Calculated properties

1. clean Ge(001)-(2×1), reaction SiH2Cl2(g) → SiHCl2* + H* (dissociative adsorption; SiHCl2 goes to the Ge atom and H to the Si atom) at the two atoms of one dimer (bare Ge and bare Si), A = 2.56 nm² per surface cell: r²SCAN+rVV10 d(Si–Ge) at the TS (bond formed) 2.96 Å, d(H–Si) at the TS (bond formed) 1.67 Å, TS bond length of the Si–H bond that is cleaved 1.63 Å, lower bound on the TS imaginary frequency 148 cm⁻¹
2. clean Ge(001)-(2×1), reaction Si2H6(g) → SiH3* + SiH3* (dissociative adsorption; the two halves go to the two atoms of one dimer) at whichever two nearby dimer atoms give the lowest path (bare Ge and bare Ge), A = 2.56 nm² per surface cell: r²SCAN+rVV10 TS bond distance Si-Ge, shorter of the two bonds formed in the reaction 2.54 Å, TS bond distance Si-Ge, longer of the two bonds formed in the reaction 2.56 Å, d(Si–Si) at the TS (bond cleaved) 2.57 Å, lower bound on the TS imaginary frequency 259 cm⁻¹